Simulation summary

According to rev-vdW-DF2, HCOO(ad) on a Ru(0001) slab preloaded with 1.9 C5H4Et groups per nm² (simulation cell of 1.59 nm² in the surface plane) (remark: this method missed its lab check on clean surfaces; the clean surface's cell may differ in width) has a shift in adsorption energy vs. the clean surface (positive if weaker) of -0.16 eV.
At the RPBE//rev-vdW-DF2 level, MoO$_{2}$Br$_{2}$* on CH$_{3}$-precovered Mo(110), 7.1 CH$_{3}$ nm⁻² (simulation cell of 1.12 nm² in the surface plane) (remark: the same calculation in rev-vdW-DF2 missed its lab check on clean surfaces; it may split as it lands) shows a shift in adsorption energy vs. the clean surface (positive if weaker) of 2.82 eV.